Computed values

| Compound | Space group | System | Method | Remark | Result |
|---|---|---|---|---|---|
| M-type GdTaO4 | C2/c | (010) surface, 5.5 Å film | hybrid DFT (HSE06) | - | maximum site-projected spin moment 6.911 μ_B |
| ordered Sn0.0625Ge0.375Si0.5625 | Pm | Ga atom occupying a Si lattice site (Ga_Si) (site 1 of 9), sublattice concentration 1/18 | WC | doubtful: it includes the strain energy of another functional's geometry | energy of substitution 0.19 eV |
| Mg2Ga3AlO8 | C2/m | neutral O vacancy (next to 2 Ga and 2 Mg), 28-atom cell, from the pure elements | r²SCAN+rVV10 | - | formation energy E_f 5.58 eV |
| CdZn4SSe4 | I-4m2 | (100) surface, 4.0 Å film | HSE12 | - | calculated band-gap energy 3.35 eV |
| C3PZr4 | R-3m | (11-20) face, slab thickness = 5.1 Å | MACE-MPA-0 (machine-learned potential) | - | surface energy σ 2.62 J m⁻² |
| Na | Im-3m | Cd substituting for Na, 1 in 32 | DFT-PBEsol | - | unit cell dimension a 4.136 angstrom; mean distance between the dopant and its 8 nearest neighbours 3.361 angstrom; relative change in volume per atom -2.575 % |
| Sb2Sr2Te | I4/mmm | (101) face, slab thickness = 16.6 Å | hybrid DFT (HSE06) | - | VBM depth below vacuum 2.75 eV |
| Y5C | R-3m | - | DFT (r2SCAN) | - | unit cell dimension a 3.600 angstrom; length of lattice vector c 45.45 angstrom |
| Ge2IrMgSr | I-4m2 | neutral Ir vacancy defect (Vac_Ir), vs. pure elements, 25 atoms/cell | DFT (r2SCAN) | - | formation energy E_f 0.94 eV |
| AgAl3Cu | I4mm | (110) face, slab thickness = 11.9 Å | DFT-PBEsol | - | WF 4.52 eV |
| HfMoN3Zr | P6_3mc | Sn atom occupying a Mo lattice site (Sn_Mo), sublattice concentration 1/8 | hybrid DFT (HSE06) | - | electronic density of states near the Fermi level (within about 0.4 eV) 0.340 states/eV per atom |
| AuGaMg2Sr | I4mm | Ag atom occupying a Mg lattice site (Ag_Mg), sublattice concentration 1/10 | hybrid DFT (HSE06) | - | energy of substitution 0.20 eV |
| Be2SnGeP4 | I-4 | - | DFT (r2SCAN) | - | unit cell dimension a 5.296 angstrom; length of lattice vector c 10.64 angstrom; crystallographic density Dx 3.707 g/cm^3; nearest-neighbor distance averaged over all atoms 2.240 angstrom; minimum nearest-neighbour distance 2.176 angstrom |
| INdO4Sb2 | P4/mmm | - | DFT-PBEsol | - | magnetic moment 0.37 μB per atom |
| AuBr3K | - | (100)-oriented film, slab thickness of about 11 Å, indexed in the ordered cell, Br atoms nearest the surface replaced with I | DFT-PBEsol | doubtful | calculated band-gap energy 0.49 eV |
| Ba2LaO6Ta | C2/m | - | hybrid DFT (HSE06) | - | unit cell dimension a 10.51 angstrom; lattice parameter b 6.088 angstrom; length of lattice vector c 6.149 angstrom; interaxial angle β in the conventional cell 125.1 ° |
| BeCdSe2 | Pmn2_1 | Au atom occupying a Be lattice site (Au_Be), sublattice concentration 1/8 | r²SCAN-L | doubtful: it includes the strain energy of another functional's geometry | energy of substitution 2.52 eV |
| RbO4Br | Pnma | (100) surface, 4.7 Å film | DFT-PBEsol | - | electron affinity χ 3.72 eV |
| Ca2O4V | Pbam | (010) face, slab thickness = 9.2 Å | DFT (r2SCAN) | - | maximum site-projected spin moment 0.852 μ_B |
| InPtRh2 | I4/mmm | (100) face, slab thickness = 8.0 Å | HISS | - | WF 4.94 eV |
| Cs4O4Pt | I4/m | - | hybrid DFT (HSE06) | - | electronic density of states near the Fermi level (within about 0.4 eV) 0.044 states/eV per atom |
| Al3As5GaIn3P2 | Cm | - | r²SCAN+D3(BJ)-ATM | - | hole conductivity effective mass (directional harmonic mean) 0.227 mₑ; mixing energy relative to In3Al4P2As5 and In3Ga4P2As5 in the Cm structure 1.662 meV atom⁻¹ |
| Cd2S3Zn | P6_3mc | (10-10) face, slab thickness = 10.4 Å | HSE12 | - | calculated Eg (direct) 2.913 eV |
| CoNbTe2 | P3m1 | neutral Nb vacancy defect (Vac_Nb), 36-atom supercell | vdW-DF2 | doubtful: the moment doesn't fit the electron count, so bands are partly filled on this k-mesh | calculated energy gap between occupied and unoccupied states 0.000 eV |